crystal	symmetry	method	result
WCoNi4	No. 12	r²SCAN	net magnetization 0.53 T; spin polarisation at the Fermi level -50 %
AmZr2F12	C2/m	r²SCAN	net magnetization 0.30 T
Li2MgFeF6	P1	r²SCAN+U	net magnetization 0.45 T
Ba2AuUS5	No. 36	r²SCAN+rVV10	net magnetization 0.068 T; spin polarisation at the Fermi level 55 %